Simulation summary

1. palladium(IV) fluoride (PdF4) [Fdd2, no. 43], F-site O (1-fold site), 12.5% O: HSE06 (remark: doubtful) calculated maximum gap around the Fermi energy 2.314 eV, calculated gap between the highest occupied and lowest unoccupied levels 2.314 eV, M_tot per cell 1 μB, largest local spin magnetic moment μ_spin 0.888 μB